Computed values

crystal  space group  system  functional  remark  result
Rh₃Sn  #139  -  SCAN+rVV10  -  electronic DOS in a window of about ±0.2 eV centered on the Fermi energy 1.263 states/eV per atom; Fermi-surface average of vF 2.146 10⁵ m/s
Sr₂BiF₂  -  (101) surface slab, about 8 Å thick (on the ordered crystal's own axes), with H for the outermost F  DFT-PBEsol  doubtful  electronic DOS in a window of about ±0.2 eV centered on the Fermi energy 0.309 states/eV per atom
Sr₃Cu₂In₄  #12  (110) slab, 12.9 Å film  DFT-PBEsol  doubtful: the cells may differ in a second way, such as a distortion that only some of them made, so their differences needn't come from the stated change  electronic DOS in a window of about ±0.2 eV centered on the Fermi energy 0.743 states/eV per atom
WTiSiC₃  #156  (112̄0) slab, 9.5 Å film  DFT-PBEsol  -  electronic DOS in a window of about ±0.2 eV centered on the Fermi energy 0.360 states/eV per atom
thorium monoselenide  #221  (110) slab, 10.2 Å film  DFT-PBEsol  -  electronic DOS in a window of about ±0.2 eV centered on the Fermi energy 1.330 states/eV per atom
Ti₅Sb  #65  -  SCAN+rVV10  -  electronic DOS in a window of about ±0.2 eV centered on the Fermi energy 1.099 states/eV per atom
Zr2TiN  Immm  (010) surface, 4.1 Å film  DFT-HSE06  -  electronic DOS in a window of about ±0.2 eV centered on the Fermi energy 0.482 states/eV per atom
YAuIn  #189  (101̄0) slab, 6.6 Å film  DFT-HSE06  doubtful  electronic DOS in a window of about ±0.2 eV centered on the Fermi energy 0.975 states/eV per atom
AgCuAu₂Sn₂  #67  (010) slab, 19.9 Å film  HSEsol  -  electronic DOS in a window of about ±0.2 eV centered on the Fermi energy 0.323 states/eV per atom
NpFe2Si2  I4/mmm  (100) surface, 7.8 Å film  N12  doubtful  electronic DOS in a window of about ±0.2 eV centered on the Fermi energy 1.705 states/eV per atom; degree of spin polarisation around EF 70.78 %; largest local magnetic moment (spin contribution) 3.700 μ_B
BaMg2  P63/mmc  (10-10) surface, 11.3 Å film  DFT-PBEsol  -  electronic DOS in a window of about ±0.2 eV centered on the Fermi energy 0.971 states/eV per atom
Mg₃ZnAl₃  #176  (101̄1) slab, 7.7 Å film  DFT-PBEsol  -  electronic DOS in a window of about ±0.2 eV centered on the Fermi energy 0.422 states/eV per atom